Formula	Symmetry	Case	Theory	Mean outward shift of the defect site's first shell of neighbours [Å]	Largest shift of a host atom [Å]
Ca₂Ni₃AgSb₄	P4̄m2, no. 115	V(Sb)⁰ center (site 2 of 3), 30-atom supercell	r2SCAN	0.102	0.183
CaLa₂In₉	P4/mmm, no. 123	V(In)⁰ center (site 2 of 4), 24-atom supercell	r2SCAN	-0.030	0.097